Simulation summary

## La3Co4Si2B2I (I-4m2)
r2SCAN results
mean specific surface energy of the Wulff polyhedron: 0.54 J/m²
surface area fraction of the dominant form on the equilibrium crystal shape: 70 %
equilibrium morphology flatness: 4.96
elongation of the equilibrium morphology: 1
ECS sphericity: 0.63
E_f of a 5 nm nanoparticle: -0.522 eV atom⁻¹

## trigonal Sc6Hg2N3S2 (P-3m1, No. 164)
r2SCAN results
mean specific surface energy of the Wulff polyhedron: 1.05 J/m²
equilibrium morphology flatness: 1.12
elongation of the equilibrium morphology: 1
ECS sphericity: 0.87
E_f of a 5 nm nanoparticle: -1.556 eV atom⁻¹